DFT results

| Compound | Case | Theory | Remark | Result |
|---|---|---|---|---|
| thermal atomic layer deposition of molybdenum on Mo(110) from alternating pulses of CpMo(CO)3H and N2O | doses: 10 Pa for 2 s then 100 Pa for 10 s, with 5 s purges | a mean-field microkinetic model on rev-vdW-DF2 (worse than guessing on published processes) | this model missed its lab check; the model has no sink for the precursor's carbon, so any that stays limits growth; saturation is unsure, as dense layers rebuild the surface; self-limited growth, with solid MoO2 favoured | net growth per cycle (GPC) of Mo at 300 °C 5.9 atoms/nm² |
| thermal atomic layer deposition of MoSi2 from MoF5, followed by SiHCl3 and then H2, on the Si-terminated (112) surface of tetragonal MoSi2 | doses: 10 Pa for 2 s then 100 Pa for 10 s then 100 Pa for 10 s, with 5 s purges | a mean-field microkinetic model on RPBE//rev-vdW-DF2 (worse than guessing on published processes) | this model missed its lab check; growth from the precursor alone may be false; saturation is unsure, as dense layers rebuild the surface; no growth of MoSi2; that may be false, as this functional puts deposition too far uphill | net growth per cycle (GPC) of Mo at 100 °C 0.00 atoms/nm²; net growth per cycle (GPC) of Si at 100 °C 0.00 atoms/nm² |
| thermal ALD of Mo3Si on Si-terminated Mo3Si(110) from Mo((CH3)3CN)2(N(CH3)2)2, then SiH2Cl2 | doses: 10 Pa for 2 s then 100 Pa for 10 s, with 5 s purges | a mean-field microkinetic model on optB88-vdW//rev-vdW-DF2 (worse than guessing on published processes) | this model missed its lab check; growth from the precursor alone may be false; the model has no sink for the precursor's carbon, so any that stays limits growth; some by-products' volatility is assumed; saturation is unsure, as dense layers rebuild the surface; no growth of Mo3Si, with solid Si3N4 favoured; that may be false, as this functional puts deposition too far uphill | net growth per cycle (GPC) of Mo at 200 °C 0.00 atoms/nm²; net growth per cycle (GPC) of Si at 200 °C 0.00 atoms/nm² |